Simulation summary

the chlorine-on-oxygen substitutional defect in InGaZnO4 (amorphous, low density, 4.75 g/cm³) was studied in HISS (remark: a learned potential made the glass; not checked against measurements; the sites that gave a value needn't be typical), where its standard deviation over sites of the reaction energy for filling the O vacancy from ½Cl2 (charge 0 when empty, +1 when filled, Fermi level at the CBM) equals 0.34 eV and its standard deviation over sites of the reaction energy for filling the O vacancy from ½Cl2 (charge +2 when empty, +1 when filled, Fermi level at the CBM) equals 0.82 eV.

Within DFT-r2SCAN, N on O's site in amorphous In-Ga-Zn oxide (In:Ga:Zn = 2:3:1) (remark: a learned potential made the glass; not checked against measurements, and a related check on crystals missed; the sites that gave a value needn't be typical) is found to have a standard deviation over sites of the reaction energy for filling the O vacancy from ½N2 (charge 0 when empty, -1 when filled, Fermi level at the CBM) of 0.61 eV and a standard deviation over sites of the reaction energy for filling the O vacancy from ½N2 (charge +2 when empty, -1 when filled, Fermi level at the CBM) of 0.87 eV.

Within DFT-HSE06, F occupying the oxygen site in amorphous 1:2:1 In-Ga-Zn oxide (remark: a learned potential made the glass; not checked against measurements; the sites that gave a value needn't be typical) is found to have a standard deviation over sites of the reaction energy for filling the O vacancy from ½F2 (charge 0 when empty, +1 when filled, Fermi level at the CBM) of 0.42 eV and a standard deviation over sites of the reaction energy for filling the O vacancy from ½F2 (charge +2 when empty, +1 when filled, Fermi level at the CBM) of 0.45 eV.

Within HISS, N on O's site in amorphous In-Ga oxide (In:Ga = 1:2) (remark: a learned potential made the glass; not checked against measurements, and a related check on crystals missed) is found to have a standard deviation over sites of the reaction energy for filling the O vacancy from ½N2 (charge 0 when empty, -1 when filled, Fermi level at the CBM) of 0.79 eV and a standard deviation over sites of the reaction energy for filling the O vacancy from ½N2 (charge +2 when empty, -1 when filled, Fermi level at the CBM) of 1.00 eV.

N_O in amorphous Ga-Zn oxide (Ga:Zn = 1:5) was studied in HISS (remark: a learned potential made the glass; not checked against measurements, and a related check on crystals missed), where its standard deviation over sites of the reaction energy for filling the O vacancy from ½N2 (charge 0 when empty, -1 when filled, Fermi level at the CBM) equals 0.53 eV and its standard deviation over sites of the reaction energy for filling the O vacancy from ½N2 (charge +2 when empty, -1 when filled, Fermi level at the CBM) equals 0.95 eV.

Cl occupying the oxygen site in amorphous 1:1:2 In-Ga-Zn oxide was studied in DFT-r2SCAN (remark: a learned potential made the glass; not checked against measurements), where its standard deviation over sites of the reaction energy for filling the O vacancy from ½Cl2 (charge +2 when empty, +1 when filled, Fermi level at the CBM) equals 0.64 eV.

Cl occupying the oxygen site in amorphous 4:1:1 In-Ga-Zn oxide was studied in HSE06 (relaxed in HSE06) (remark: a learned potential made the glass; not checked against measurements; the sites that gave a value needn't be typical), where its standard deviation over sites of the reaction energy for filling the O vacancy from ½Cl2 (charge +2 when empty, +1 when filled, Fermi level at the CBM) equals 0.69 eV.

Within DFT-r2SCAN, F occupying the oxygen site in amorphous 2:1:2 In-Ga-Zn oxide (remark: a learned potential made the glass; not checked against measurements; the sites that gave a value needn't be typical) is found to have a standard deviation over sites of the reaction energy for filling the O vacancy from ½F2 (charge 0 when empty, +1 when filled, Fermi level at the CBM) of 0.37 eV.

a single Cl-for-O substitution in amorphous-phase Ga2O3 was studied in DD-PBE0 (remark: a learned potential made the glass; not checked against measurements), where its standard deviation over sites of the reaction energy for filling the O vacancy from ½Cl2 (charge 0 when empty, +1 when filled, Fermi level at the CBM) equals 0.53 eV and its standard deviation over sites of the reaction energy for filling the O vacancy from ½Cl2 (charge +2 when empty, +1 when filled, Fermi level at the CBM) equals 1.00 eV.

N_O in amorphous In-Zn oxide (In:Zn = 1:2) was studied in HISS (remark: a learned potential made the glass; not checked against measurements, and a related check on crystals missed), where its standard deviation over sites of the reaction energy for filling the O vacancy from ½N2 (charge 0 when empty, -1 when filled, Fermi level at the CBM) equals 0.39 eV and its standard deviation over sites of the reaction energy for filling the O vacancy from ½N2 (charge +2 when empty, -1 when filled, Fermi level at the CBM) equals 1.09 eV.

F_O in amorphous In-Ga oxide (In:Ga = 3:1) was studied in DFT-r2SCAN (remark: a learned potential made the glass; not checked against measurements), where its standard deviation over sites of the reaction energy for filling the O vacancy from ½F2 (charge +2 when empty, +1 when filled, Fermi level at the CBM) equals 0.43 eV.

F on O's site in amorphous In-Ga-Zn oxide (In:Ga:Zn = 1:4:1) was studied in DFT-r2SCAN (remark: a learned potential made the glass; not checked against measurements), where its standard deviation over sites of the reaction energy for filling the O vacancy from ½F2 (charge 0 when empty, +1 when filled, Fermi level at the CBM) equals 0.46 eV and its standard deviation over sites of the reaction energy for filling the O vacancy from ½F2 (charge +2 when empty, +1 when filled, Fermi level at the CBM) equals 0.47 eV.